First-principles data

r²SCAN gives SrAg₂Si₂ (I4/mmm, no. 139) a mass density of 5.91 g/cm^3, an energy above the lowest-energy combination of other phases of 9 meV/atom, a cohesive energy Ec of 3.68 eV/atom and a D(EF) of 0.28 per eV per atom. In the lab, SrAg2Si2 (I4/mmm) shows a density of 5.94 g/cm³ (ThCr2Si2 type, X-ray density, X-ray diffraction). GGA-PBEsol gives TiBe2 (Fd-3m) a mass density of 3.37 g/cm^3 and a D(EF) of 0.50 per eV per atom. When it is measured, the density is 3.21 g/cm³ (powder, pycnometry). r²SCAN gives Sc2Sb (P4/nmm) a mass density of 5.04 g/cm^3, a cohesive energy Ec of 4.43 eV/atom and a D(EF) of 0.623 per eV per atom. r²SCAN predicts that Cu₂ZnTiSe₄ (I4̄, no. 82) has a mass density of 5.26 g/cm^3, an energy above the lowest-energy combination of other phases of 69 meV/atom and a cohesive energy Ec of 3.72 eV/atom.